Computed values

When the exchange reaction SnH2(CH3)2(g) + BH3(g) → SnH3(CH3)(g) + BH2CH3(g) is calculated with ωB97X-D3(BJ), the Sn-C distance (reacting bond in the first reactant) is 2.13 Å, the Sn-C Mayer bond order (reacting bond in the first reactant) is 1.03, the Hirshfeld charge on the Sn in the first reactant is 0.43 e, the B-H distance (reacting bond in the second reactant) is 1.20 Å, the B-H Mayer bond order (reacting bond in the second reactant) is 0.98 and the Hirshfeld charge on the B in the second reactant is 0.18 e.